| compound | symmetry | system | method | remark | result | lab value |
|---|---|---|---|---|---|---|
| ordered Zr0.75Ti0.25S2 | R-3m | two-dimensional (2D) nanosheet, 1 layer | GW (G0W0@r²SCAN) | - | calculated smallest direct gap 2.205 eV | - |
| ZrTeS4 | C2/m | sheet, 1 layer | MS-B86bl | doubtful | hole mass (harmonic mean over directions) 0.322 m_e | - |
| MnAl6 | Cmcm | W substituting for Mn, 1 in 4 | optPBE-vdW | - | substitution energy 0.94 eV | - |
| Cu1 La1 Mg1 Zn1 | F-43m | substitutional Ca on the Mg site (Ca_Mg), 1 in 8 | r2SCAN | doubtful | substitution energy 0.27 eV | - |
| Ge1 Sn1 Te3(010) surface | Ima2 | 18.9 Å film | HSE12 | - | calculated band gap 0.00 eV | - |
| P1 Pd6 Sn2 | P31m | substitutional Al on the Sn site (Al_Sn), 1 in 12 | HSE06 | - | density of states within about 0.4 eV of the Fermi level 0.186 states/eV per atom | - |
| Ga5AlAs3Sb3 | P3m1 | neutral As-on-Ga antisite (site 3 of 5), 48-atom cell, from the pure elements | PET-OMAD-S (machine-learned potential) | - | formation energy 1.45 eV | - |
| Co2HfSi2 | I4/mmm | Na substituting for Hf, 1 in 5 | HSEsol | - | density of states within about 0.4 eV of the Fermi level 0.271 states/eV per atom | - |
| AuAg4In | P3m1 | (11-20) surface, 5.9 Å film | HSEsol | doubtful: it includes the strain energy of another functional's geometry | surface energy 0.88 J/m² | - |
| As2 Fe3 P1 Ti3 | P-6 | - | HSE06 | doubtful: it includes the strain energy of another functional's geometry | formation energy -0.45 eV per atom | - |
| K2AgVSe4 | Fddd | Te substituting for Se, 1 in 16 | HSE06 | - | calculated widest gap near the Fermi level 1.916 eV; calculated gap between filled and empty levels 1.916 eV | - |
| Hg1 K2 Te2(010) surface | C2/m | 10.6 Å film | PBEsol+D3 | - | calculated band gap 1.68 eV | - |
| C5 Si3 W2 | Imm2 | - | r2SCAN | - | volume 11.5 Å³ per atom | - |
| Au1 Cu1 Ge2 Sr1 | I-4m2 | substitutional Si on the Ge site (Si_Ge), 1 in 10 | PET-MAD-S 1.6 (machine-learned potential) | - | substitution energy -0.04 eV | - |
| Ga1 Mn1 Ni2 | I4/mmm | - | LDA | - | net magnetic moment 0.98 μB per atom | Ga1 Mn1 Ni2 (L21, Fm-3m): saturation moment per atom 1.04 μB (spontaneous magnetisation at 4.2 or 5 K) |
| Nb4 Si3 Ta1(101) surface | I4/mcm | 9.0 Å film | HSE06 | - | calculated band gap 0.00 eV | - |
| Ag2 La1 Y1(110) surface | Fm-3m | 5.2 Å film | r2SCAN | - | density of states within about 0.2 eV of the Fermi level 1.262 states/eV per atom | - |
| Al1 B1 N2 | P-4m2 | neutral missing N atom (V_N) (next to 4 B), 32-atom cell | MS1 | doubtful: the moment doesn't fit the electron count, so bands are partly filled on this k-mesh | net spin moment of the cell 0.593 μB; largest spin moment on one atom 0.059 μB | - |
| Mg2 Zn1 Zr2 | I4/mmm | - | r2SCAN | - | density of states within about 0.4 eV of the Fermi level 0.699 states/eV per atom; shear modulus (Hill average) 35.15 GPa; Young's modulus (Hill average) 90.43 GPa; elastic constant C11 103.8 GPa; elastic constant C12 59.06 GPa; elastic constant C13 55.93 GPa | - |
| Sb1 Sc4 Se2 Te1 | P2/m | - | LAK | - | density of states within about 0.4 eV of the Fermi level 0.520 states/eV per atom | - |
| Bi3 Sr5 | P63/mcm | substitutional K on the Sr site (K_Sr) (14-fold site), 1 in 20 | SevenNet-l3i5 (machine-learned potential) | - | substitution energy 0.56 eV | - |
| cadmium oxide (CdO) | Pm-3n | neutral missing O atom (V_O), 24-atom cell, Cd-rich | HSE06 | doubtful: it includes the strain energy of another functional's geometry | formation energy 0.68 eV | - |
| Ge1 Hf1 Ni1 Si1 Zr1 | Cm | - | PBEsol | - | volume 15.8 Å³ per atom | - |
| Mn1 Rh1 Se4 | P2/m | two-dimensional (2D) nanosheet, 1 layer | LDA | - | work function 5.54 eV | - |
| Sc3 Si2 | P4/mbm | substitutional Al on the Si site (Al_Si), 1 in 12 | LDA | - | density of states within about 0.4 eV of the Fermi level 0.966 states/eV per atom | - |
| Ge3 Si3 V1 W2 | I4mm | - | r²SCAN+SOC | doubtful: it includes the strain energy of another functional's geometry | formation energy -0.10 eV per atom | - |
| Bi1 K2 Rb1(11-20) surface | P-6m2 | 9.3 Å film | PBEsol | - | surface energy 0.26 J/m² | - |
| F6 Ga1 Nb1 | - | (001)-cut slab, about 13 Å thick (on the ordered crystal's own axes), with Br for the outermost F | PBEsol | - | electron affinity 4.37 eV | - |
| half-Heusler TiNiGe(110) surface | F-43m | 9.9 Å film | r2SCAN | - | calculated band gap 0.15 eV | - |
| β-plutonium sesquioxide(0001) surface | - | 11.7 Å film | PBEsol | - | mean distance to the nearest neighbour 2.318 Å; distance between the film's outermost nuclei 10.01 Å; shortest distance between two atoms 2.253 Å | - |
| Ga1 Sc3 | Pm-3m | - | r2SCAN | - | density of states within about 0.2 eV of the Fermi level 1.669 states/eV per atom; mean Fermi velocity 2.003 10⁵ m/s | - |
| Ca1 Ga1 Hf1 Ir1 | F-43m | - | TM | doubtful | mean electron effective mass 0.78 electron masses | - |